Simulation summary

| Formula | Symmetry | System | Functional | Remark | Result |
|---|---|---|---|---|---|
| WN | Pm-3m | interstitial Cl, most stable site, Cl takes a site of N and pushes that atom out, Cl next to 4 W and 8 N, host N displaced off the lattice sites | r2SCAN | rough, from a coarse k-mesh | trace of the relaxation volume tensor 15.0 Å³ |
| gallium mononitride | - | Fe_Ga–V_Ga complex, lowest-energy configuration for each charge state | r2SCAN | the spin is unsure; not checked against measurements | defect relaxation volume in charge state +1 at EF = E_VBM 4.2 Å³; defect relaxation volume in charge state +1 at EF = E_CBM 9.9 Å³; rate of change of the formation energy with equibiaxial tensile strain in (001), charge +1, Fermi level at the top of the valence band -133 meV/%; strain derivative of the defect formation energy for uniaxial stress along [100] (tensile strain positive), charge state +1, EF at the VBM, minimum over defect orientations -47 meV/%; upper limit over orientations of the formation energy vs. tensile strain slope, uniaxial stress along [100], charge +1, Fermi energy at the valence band edge -44 meV/% |
| hafnon (hafnium(IV) silicate) | - | B_Si–Si_Hf complex, lowest-energy configuration for each charge state | r2SCAN | not checked against measurements | defect relaxation volume in charge state -2 at EF = E_VBM -2.8 Å³; defect relaxation volume in charge state -2 at EF = E_CBM -10.7 Å³ |
| tantalum(III) nitride | P-62m, No. 189 | P_i diffusion, P substitutional on a N site by kick-out in the ground state, highest saddle of [001] migration, P coordinated by 5 Ta + 5 N, host N atoms off their lattice sites | r2SCAN | rough, from a coarse k-mesh | trace of the relaxation volume tensor 21.8 Å³ |
| β-Ga2O3 | C2/m | Mg on Ga's site next to Zn on Ga's site, in its lowest form at each charge | DD-r²SCAN | not checked against measurements | defect relaxation volume in charge state -1 at EF = E_VBM 6.7 Å³; defect relaxation volume in charge state -1 at EF = E_CBM -0.5 Å³ |
| α-aluminum(III) oxide | R-3c, No. 167 | C_O–F_O complex, lowest-energy configuration for each charge state | r2SCAN | the spin is unsure; not checked against measurements | defect relaxation volume in charge state +1 at EF = E_VBM 7.0 Å³; defect relaxation volume in charge state +1 at EF = E_CBM 15.0 Å³ |
| zinc-blende GaAs | F-43m | As on Ga's site next to B on Ga's site, in its lowest form at each charge | r2SCAN | - | relaxation volume ΔV_rel of the 0 charge state -11.3 Å³; minimum dE_f/dε over defect orientations for biaxial tensile strain in the (001) plane, charge state 0 15 meV/%; maximum dE_f/dε over defect orientations for biaxial tensile strain in the (001) plane, charge state 0 80 meV/%; strain derivative of the defect formation energy for uniaxial stress along [110] (tensile strain positive), charge state 0, minimum over defect orientations -50 meV/%; dE_f/dε for uniaxial stress ∥ [110] (ε > 0 in tension, q = 0, max. over orientations) 64 meV/% |
| monoclinic hafnium(IV) oxide | P21/c, No. 14 | Ca_Hf–W_Hf complex, lowest-energy configuration for each charge state | DD-r²SCAN | not checked against measurements | relaxation volume ΔV_rel of the 0 charge state 1.3 Å³; slope of the defect formation energy versus biaxial strain in the (001) plane (tensile positive) for charge state 0 -58 meV/%; ∂E_form/∂ε for [100] uniaxial loading with free lateral relaxation, tensile strain positive, charge 0 -27 meV/% |